{"compound": "SrGa2Al3", "space_group": "C2/m", "method": "r2SCAN", "width of the energy range where the principal components of Re ε differ in sign [eV]": 0.00, "average interband contribution to Im(ε) in the 800–2500 nm range": 46}